First-principles data

With r²SCAN+rVV10, we obtain for C13H14BClN4O4 in P-1, No. 2 a ΔE_hull of 224 meV atom⁻¹, a cohesive energy of the solid of 5.00 eV per atom and a D_calc of 1.56 g/cm³.
Calculations on LaIn2S4 in Cmcm, No. 63 with DFT (r2SCAN) yield an Im ε_inter at ħω = 0.5 eV of 7.6, an Im ε_inter at ħω = 0.75 eV of 6.1, an Im ε_inter at ħω = 1 eV of 5.4, an Im ε_inter at ħω = 1.25 eV of 4.0, an Im ε_inter at ħω = 1.5 eV of 3.3 and an Im ε_inter at ħω = 2 eV of 2.2.
With r²SCAN shifted to the HSE06 gap, we obtain for CaGd4O7 in P-1, No. 2 a long-wavelength limit of the optical refractive index n_∞ of 1.97, a high-frequency dielectric constant of 3.87, a refractive index n (λ = 589 nm) of 2.00, a zero-frequency electronic birefringence Δn(0) of 0.045, a refractive-index anisotropy at 589 nm of 0.048 and an Abbe number (ν_d) of 41.
Calculations on LiPbCrO4 in Imma, No. 74 with r²SCAN+U yield a Bader volume averaged over Li sites of 3.6 Å^3, a Bader volume averaged over Pb sites of 14.2 Å^3, a Bader volume averaged over Cr sites of 7.7 Å^3 and a Bader volume averaged over O sites of 15.0 Å^3.
With r²SCAN+rVV10, we obtain for C4H14GaN in Pnma, No. 62 a formation energy from the elements of -0.16 eV per atom.
Calculations on ScIr4Ge2 in P42/mnm with DFT (r2SCAN) yield an electric field gradient (EFG) V_zz at scandium nuclei of -2.47 ×10²¹ V/m², an EFG asymmetry (Sc) of 0.78, an absolute value of the nuclear quadrupole coupling constant of scandium of 13.1 MHz, a max. NQR freq. (Sc) of 2.63 MHz, an electric field gradient (EFG) V_zz at germanium nuclei of 7.32 ×10²¹ V/m² and an EFG asymmetry (Ge) of 0.46.
Calculations on Ca2GaMoO6 in P2_1/c, No. 14 with r²SCAN+U shifted to the HSE06 gap yield a long-wavelength limit of the optical refractive index n_∞ of 2.22, a high-frequency dielectric constant of 4.95, a refractive index n (λ = 589 nm) of 2.41, a zero-frequency electronic birefringence Δn(0) of 0.069, a refractive-index anisotropy at 589 nm of 0.169 and a lowest photon energy with direct absorption coefficient α_dir ≥ 1 μm⁻¹ of 1.84 eV.
With DFT (r2SCAN), we obtain for Mg2AgAu9 in P4/mmm an unscreened intraband plasma energy of 7.65 eV, a minimum Drude plasma frequency over polarization directions of 7.49 eV, a quasi-static Q_LSPR (−ε_1/ε_2) at 633 nm of 2.8, a solar absorptance of an opaque sample of 20 %, a visible light transmittance of a 10 nm film of 49 % and a width of the hyperbolic region of 0.00 eV.